At the PET-MAD-S 1.6 (machine-learned potential) level, MgTi₁₁Si₈ (P4/m) (+0.8% equibiaxial strain in (001)) shows a strain energy of 1.538 meV atom⁻¹ and an average in-plane normal stress (+ tensile, − compressive) of 1.986 GPa.

At the PBE+D3(BJ) level, Al₃PAs₂ (P3m1) (+1% equibiaxial strain in (0001)) shows a strain energy of 2.324 meV atom⁻¹ and an average in-plane normal stress (+ tensile, − compressive) of 1.669 GPa.

At the LDA level, matlockite (PbFCl) (-2.25% equibiaxial strain in (001)) shows a strain energy of 5.469 meV atom⁻¹ and an average in-plane normal stress (+ tensile, − compressive) of -2.073 GPa.

At the PET-OMat-S (machine-learned potential) level, antifluorite magnesium plumbide (-3% uniaxial deformation along [001]) shows a strain energy of 3.401 meV atom⁻¹ and a σ (uniaxial, tension positive) of -1.289 GPa.